Simulation summary

At the TASK level, an O vacancy near the interface of amorphous HfO2 on monolayer MoS2 (1.1 Å into the amorphous HfO2 from interface 1) (remark: one site in one model; one charge is only metastable; the defect moves or rebonds away from this site; a lower structure may be missing; the same calculation in HSE06 missed its lab check) shows a trap energy above the valence band of 1L MoS2, +2/0 transition of 2.93 eV.